Simulation summary

Task: estimate the r2SCAN+rVV10 result for O on S's site beside O on S's site across the layer in free-standing monolayer 2H-MoS2 (remark: not checked against measurements).
Answer: binding energy E_b (neutral pair from neutral constituents, energy cost of separating the pair) 0.15 eV

Q: What does transition-state theory on ωB97M-V//r2SCAN+rVV10 give for the reaction Br* + H* → HBr(g) (recombinative desorption) at the two atoms of one dimer (Ge-Br and Ge-H) on otherwise hydrogen-terminated Si(001) 2x1 surface (A = 2.36 nm² per surface cell) (remark: r2SCAN+rVV10 missed its lab check on barriers; the products lie above the transition state; the saddle may be that of another motion)?
A: The base-10 logarithm of the barrier-crossing rate constant in s⁻¹ at 400 °C is -1.3, the base-10 logarithm of the barrier-crossing rate constant in s⁻¹ at 600 °C is 2.3, the base-10 logarithm of the barrier-crossing rate constant in s⁻¹ at 800 °C is 4.6 and the base-10 logarithm of the barrier-crossing rate constant in s⁻¹ at 1000 °C is 6.1.

Task: estimate the rev-vdW-DF2//r2SCAN+rVV10 result for the reaction RuO3(OH)* + H2 → (RuO3(OH)·H2)* (with its H-H bond parted) on AlN(0001), with NH2 on three in four of the top Al atoms and NH3 on the rest, carrying the product of N-H* + RuO4 → N-RuO3(OH)* (A = 1.00 nm² per cell) (remark: not checked against measurements; a higher saddle may lie on the way; the polar slab has an unscreened field; the reference surface relaxed to a lower form; the surface rearranged as it relaxed).
Answer: E_TS relative to the separated reactants 0.49 eV and greatest barrier out of a local minimum on the reaction path 0.51 eV

Q: What does unimolecular rate theory on PBE0-D3(BJ) give for gaseous SiF3CH3 (N2 bath gas at 100 Pa, reactant at 10 Pa) (remark: the same calculation in ωB97M-V missed its lab check on main-group rates)?
A: The lg(k_upper / s⁻¹) at 100 °C, one-step unimolecular decomposition, sum over channels is -39.4, the lg(k_upper / s⁻¹) at 200 °C, one-step unimolecular decomposition, sum over channels is -27.2, the lg(k_upper / s⁻¹) at 300 °C, one-step unimolecular decomposition, sum over channels is -19.2 and the lg(k_upper / s⁻¹) at 400 °C, one-step unimolecular decomposition, sum over channels is -13.7.

Task: estimate the PBEsol on r2SCAN+rVV10 geometries result for a short-circuited metal-insulator-metal stack (metal: Pd(111), insulator: wurtzite Al0.67Sc0.33N(0001)) (monodomain ferroelectric 8 cation layers thick, fcc Pd strained to be commensurate with it, less abundant cation ordered into zigzag chains, sharp interfaces) (remark: not checked against measurements).
Answer: internal electric field along the film normal (positive along the polarization) -1.4 MV/cm

Q: What does HSE06 on r2SCAN geometries give for an O atom (bonded to 1 Ga and 2 Zn; to 1 In, 1 Ga and 2 Zn without the defect; 2.46 Å from the defect) at an O vacancy (charge +2; the missing O was bonded to 1 Ga and 2 Zn; nearest metals Zn at 2.2 Å, Zn at 2.4 Å, Ga at 2.5 Å, Ga at 2.7 Å and Ga at 2.7 Å) in amorphous InGaZnO4 (cooled at 270 K/ps) (remark: such values missed their lab check; a learned potential made the glass; includes a lasting rearrangement of the glass)?
A: The ¹⁷O NMR quadrupolar coupling parameter C_Q is 5.42 MHz.

Q: What does r2SCAN + T-matrix and Boltzmann transport give for a substitutional Cl impurity (Cl_Si) in Si (charge state +1, free-carrier scattering neglected, defect concentration 1 × 10²⁰ cm⁻³) (remark: this method missed its lab check on dopants that give free carriers; rough, as its electronic state depends on the k-points; rough, as an atom is too loosely held to be harmonic; its structure depends on the supercell's size)?
A: The κ_L (300 K, defect mass perturbation only) is 159 W/(m·K) and the lattice thermal conductivity κ_L at 300 K including only the force-constant perturbation of the defect is 59.6 W/(m·K).

Task: estimate the ωB97M-V/SMD//B3LYP-D4 with 12 explicit outer waters result for aqueous-phase [In(HO2)2(H2O)4]+ (octahedral, singlet, ligand bound by 2 O, protonated at O ×2; ligand, in any protonation state: peroxide) (remark: a structure keeps a stray imaginary mode).
Answer: net IAO charge on the outer-sphere waters 0.42 e

Q: What does RPBE on rescaled r2SCAN geometries give for a free-standing 1.1 nm thick (100) film of Mo (Im-3m, No. 229) (7 atomic planes, ordered array of 10.1 N adatoms per nm² on the upper surface, at 300 K, current flow in the [001] direction) (remark: not checked against measurements)?
A: The ballistic conductance divided by width (G_b/W) is 11.9 G₀/nm, the ballistic conductance per unit cross-sectional area is 0.828 ×10¹⁵ S/m², the ballistic conductance per unit area relative to bulk is 0.664, the σ/σ_bulk (same constant τ) is 0.326 and the ratio of majority-spin to total ballistic conductance is 54 %.

Q: What does RPBE ΔSCF on r2SCAN+rVV10 geometries give for a Cl atom (bonded to B, and to 2 Ru of the surface) of intact adsorbed BCl3 on Ru(0001), with a quarter layer of O in hcp hollows (2×2) (coverage 0.99 per nm²) (remark: not checked against measurements; at best metastable, as a reacted form is lower)?
A: The Cl 2p3/2 binding energy plus the adsorbate-free surface's work function minus the 2p3/2 binding energy of Cl bonded to B in gaseous BCl3 is -2.66 eV.

Q: What does r2SCAN+rVV10//rev-vdW-DF2 give for SiH2I adsorbed on Si-terminated ZrSi2(021) (axes c < a < b) (remark: the same calculation in rev-vdW-DF2 missed its lab check)?
A: The formation energy relative to SiH4(g), HI(g) and H2(g) is -2.05 eV.

Task: estimate the HSE06 result for a Si dangling bond (backed by two N and one O) with P in place of the Si near the interface of SiO2 on Si3N4 (distance from interface 2 into the amorphous Si3N4: 0.7 Å) (remark: one site in one model; not checked against measurements).
Answer: passivation reaction energy (negative if exothermic) exchanging atoms with black P and Si (Fermi level at mid-gap of amorphous Si3N4) 0.24 eV

Task: estimate the r2SCAN+rVV10 result for aniline adsorbed on α-cristobalite SiO2(101) with 2.4 OSiMe3 and 2.4 OH per nm² (non-dissociative adsorption, θ = 0.61 nm⁻²) (remark: distant slab atoms move, so it may depend on the cell's size; one of several forms of this termination).
Answer: E_def(surface) 0.20 eV, E_def(adsorbate) 0.05 eV, interaction energy between the deformed adsorbate and the deformed surface -1.09 eV and non-local van der Waals contribution to the adsorption energy -0.40 eV

Q: What does RPBE//rev-vdW-DF2 give for an adlayer of atomic N on Mo/Si-terminated tetragonal MoSi2(110) (1.25 nm² cell) (remark: not checked against measurements)?
A: The average formation energy per adsorbate at a coverage of 0.8 nm⁻², relative to gas-phase N2 is -0.88 eV and the average formation energy per adsorbate at a coverage of 2.4 nm⁻², relative to gas-phase N2 is -0.76 eV.

Task: estimate the r2SCAN+rVV10 result for a C atom (in C2H2; bonded to H and C, and to O of the surface) of reacted C2H2 (turned into C2H3O (with OH from the slab, on Al)) on amorphous Al2O3 surface at a coverage of 7.2 OH per nm² (surface coverage 0.90 nm⁻²) (remark: one small patch, and a learned potential made the glass; the surface is metastable, as it has a lower form; other products may be lower).
Answer: d(C–H) 1.09 Å, carbon–carbon bond length 1.33 Å, interatomic distance of the C-O bond (adsorbate to substrate) 1.38 Å and z − z(top heavy atom of the adsorbate-free surface) 0.0 Å

Q: What does CCSD(T)//ωB97X-D3(BJ) give for the gas-phase dissociation TaH5 → TaH4 + H (remark: not checked against measurements)?
A: The bond dissociation energy at 0 K is 2.68 eV.

Task: estimate the LC-ωPBE-D3(BJ)/SMD//B3LYP-D4 result for the aq. reaction producing H2 + GeH(NH2)(GeH3)2 from NH3 + GeH2(GeH3)2 (undissociated solutes at 1 mol L⁻¹ in pure water, no explicit solvent molecules) (remark: checked against only a few measurements).
Answer: change in Gibbs energy on reaction at 25 °C 36.0 kJ/mol

Q: What does HSE06-D3(BJ)//r2SCAN+rVV10 give for the ligand transfer F* + Hhfac → hfac* + HF, which hands hfac to the added Zr atom (originally bonded to 6 F) on β-ZrF4(100) with one added ZrF4 unit (surface area of 1.54 nm² per cell) (remark: r2SCAN+rVV10 missed its lab check on barriers; a lower path may exist; the saddle may be that of another motion)?
A: The ΔE‡ relative to the adsorbed state is 1.04 eV, the transition state energy with respect to the separated reactants is -0.01 eV and the reverse reaction barrier with the products still adsorbed is 0.03 eV.

Task: estimate the ωB97M-V//PBE0-D3(BJ) result for the gas-phase reaction GeMe3(NHEt) → GeHMe3 + HN=CHMe (remark: not checked against measurements).
Answer: single-step barrier height in enthalpy at 298 K 302.0 kJ/mol, one-step Gibbs energy of the transition state relative to the reactants at 298 K and 1 bar 307 kJ/mol, one-step Gibbs energy of the transition state relative to the reactants at 500 K and 1 bar 308 kJ/mol and one-step Gibbs energy of the transition state relative to the reactants at 700 K and 1 bar 310 kJ/mol

Task: estimate the r²SCAN result for a Zn atom (bonded to 4 O at 1.90 to 2.01 Å) in non-crystalline In-Zn oxide of metal composition In:Zn = 1:5 (quenched structure 1, no defects) (remark: such values missed their lab check; a learned potential made the glass).
Answer: C_Q(⁶⁷Zn) -13.9 MHz and EFG tensor asymmetry 0.80

Task: estimate the HSE06 on r2SCAN geometries result for Si (Fd-3m) with B on 1.56% of the Si sites (7.7×10²⁰ cm⁻³) (periodic array of neutral dopants, at the undoped r2SCAN lattice, no spin-orbit coupling) (remark: not checked against measurements).
Answer: ε_v − ε_F 0.257 eV and depth of the Fermi level below the CBM 1.360 eV

Q: What does r2SCAN+rVV10 give for a free-standing (100) film of 6 cation layers cut from monoclinic (P21/c) ZrO2 (in-plane lattice relaxed, with areas as cut, bare) (remark: not checked against measurements; the k-mesh can miss a band edge)?
A: The IP (average of both sides) is 7.56 eV, the electron affinity averaged over both surfaces is 3.59 eV and the computed band gap (counting any surface states) is 4.0 eV.

Task: estimate the r2SCAN on PBEsol geometries result for antisite disorder in Al2Lu (Fd-3m, No. 227) (S_LRO = 0.76, versus 1 for the ordered crystal and 0 for random site occupancy).
Answer: approximate relative contribution of lutetium to the PDOS at E_F 81 % and approximate relative contribution of aluminum to the PDOS at E_F 19 %

Q: What does LDA on r2SCAN+rVV10 geometries give for a free-standing (111) slab of monoclinic (P21/c) HfO2 with 5 cation layers (ε_xx = ε_yy = -1.5%, clean slab) (remark: not checked against measurements)?
A: The E_surf (mean of both faces, relative to the equally strained crystal) is 1.6 J/m2, the relative energy (unstrained monoclinic P21/c bulk taken as zero) is 471.1 meV per cation, the parent-crystal energy at the film's strain, referenced to the bulk monoclinic P21/c phase at zero strain is 2.7 meV per cation and the magnitude of the vacuum-level offset between the two faces is 0.00 eV.